Computed values

## AuZn₂InSe₄ (I4̄2m)
PBE results
density: 6.072 g cm⁻³
average nearest-neighbor distance: 2.534 Å
a-axis length: 5.912 Å
lattice constant c: 11.87 Å
average distance from the Au site to its 4 nearest neighbors: 2.616 Å

## Pb₃ZnS₃Se (Pm)
r2SCAN results
density: 5.804 g cm⁻³
average nearest-neighbor distance: 2.561 Å
a-axis length: 6.252 Å
unit-cell edge length b: 4.181 Å
lattice constant c: 9.448 Å
angle between the a and c axes of the conventional cell: 92.92 °

## HfTi₂ZrO₈ (Pmmm)
PBEsol results
density: 5.949 g cm⁻³
average nearest-neighbor distance: 1.986 Å
a-axis length: 3.100 Å
unit-cell edge length b: 6.638 Å
lattice constant c: 6.694 Å
average distance from the Zr site to its 6 nearest neighbors: 2.075 Å

## In3GaP4 (I-43m)
PBEsol results
density: 5.789 g cm⁻³
average nearest-neighbor distance: 2.530 Å
a-axis length: 6.758 Å
average distance from the P site to its 2 nearest neighbors: 2.582 Å